amorphous SiO2 with 4.1 OH per nm², gain peak (mostly the antisymmetric C-H stretch of CH3 bonded to N; the lower in wavenumber of 2 such) in the infrared difference spectrum (after less before, reacting groups only, field normal to the surface, 20 cm-1 line width) of the step O-H* + O-Hf(NEtMe)3* → (O)2Hf(NEtMe)2* + HNEtMe (earlier: Hf(NEtMe)4 binds at O-H and loses NEtMe as HNEtMe), 1.5 nm² cell | r2SCAN+rVV10 (remark: not checked against measurements; one small patch, and a learned potential made the glass; the product may have lower forms) | IR intensity gained per cell (single-line equivalent at equal height): 37 km/mol
aqueous cleavage of the Si-N bond of Si(SiH3)(NH2)2-NHSiH3 (a cluster model of silicon-rich nitride) by HF2⁻, 3 additional explicit H₂O, etchant at 1 mol L⁻¹, associative reaction path | ωB97M-V/SMD//B3LYP-D4 (remark: this method missed its lab check; the change with temperature is unreliable; probably overstates the barrier, as another protonated group would leave first; ωB97M-V's Si-N barriers are far below those from measured etch rates) | activation free energy at 80 °C (largest rise from the reactants or any earlier minimum): 69.2 kJ/mol | common logarithm of the transition-state theory (TST) rate per bond per second in 1 molar etchant at 80 °C: 2.6
gaseous In(dmae)⁺, doublet, cation of: (2-dimethylaminoethoxo)indium | ωB97X-D3(BJ) | zero-point energy: 3.966 eV
cubic BN, hydrogen incorporated on the nitrogen sublattice, defect charge +1, spin moment 1 μB, 1×10²⁰ defects per cm³, 300 K, BTE-RTA, phonon-electron scattering not included | PBEsol (partly with r2SCAN force constants) + T-matrix and Boltzmann transport (remark: the same calculation in r2SCAN missed its lab check on dopants that give free carriers; the defect's scattering is probably a little low; leaves out scattering by the defect's spin or reorientation; from a small supercell, whose images affect the defect strongly) | ν at 50% cumulative κL: 5.9 THz | phonon mean free path at 50% cumulative thermal conductivity: 310 nm